Computed values

DFT-LDA predicts that a neutral missing Zn atom in ordered Cd0.5Zn0.5S (R3m) (supercell of 28 atoms) (remark: doubtful) has a net spin moment of the cell of 0.459 μB and a largest spin moment on one atom of 0.082 μB.

DFT (PBE) predicts that neutral interstitial Hf in ZrHfCN (R3m) (28-atom cell, chemical potentials of the pure elements) has a formation energy of 11.21 eV.

DFT (PBE) predicts that a neutral missing Mo atom in MoSiC2 (P6_3mc) (32-atom cell, chemical potentials of the pure elements) has a formation energy of 2.36 eV.

MACE-MPA-0 (machine-learned potential) predicts that C substituting for N (next to 6 Hf) in Hf2Zr2N3 (R3m) (1 in 12) has a substitution energy of 1.35 eV.

r2SCAN meta-GGA predicts that a neutral missing O atom (site 2 of 3) in SnSi2O6 (C2) (supercell of 36 atoms) has a calculated widest gap near the Fermi level of 3.409 eV and a calculated gap between filled and empty levels of 3.409 eV.

DFT (PBEsol) predicts that Ga at the Si position in ordered Ge0.5SiSn0.5C (Cm) (1 of 10 replaced) has a substitution energy of 0.57 eV.

DFT (PBE) predicts that TlMo3Te3 (P6_3/m) has a formation energy of -0.29 eV per atom.

PBE+D3(BJ) gives As at the Te position (site 1 of 5) in BiSb3STe5 (R3m) (1 of 20 replaced) a lattice constant a of 4.205 Å, a mean distance from the doped site to its 3 nearest neighbours of 2.781 Å and a change in volume per atom of -1.435 %.